hybrid DFT (HSE06) gives an Al vacancy near the interface of pseudomorphic Al0.25Ga0.75N on GaN(0001) (6.1 Å into the Al0.25Ga0.75N from interface 2, the N face, (000-1), of GaN against Al0.25Ga0.75N, at a site bonded to 4 N) (remark: one site in one model; the defect moves or rebonds away from this site) a spin-only total magnetic moment of the supercell, charge state +3 of 0.00 μB and a d_min(N–N) across the vacancy, q = +3 of 1.26 angstrom.
DD-PBE0 on HSE06 geometries gives a pair made of a N vacancy and a substitutional Y impurity at the Al site (V_N–Y_Al) in wurtzite aluminum nitride [P63mc] (charge -2, spin 1/2, about Cs symmetry, nucleus: Al with 4 N at 1.86 to 1.90 Å, 5.3 Å from the atom with the most spin, mean of 2 alike) (remark: the isotropic part lacks core polarization) a ²⁷Al isotropic hyperfine coupling constant of 36.4 MHz and a b(²⁷Al) = (A∥ − A_iso)/2 of 2.14 MHz.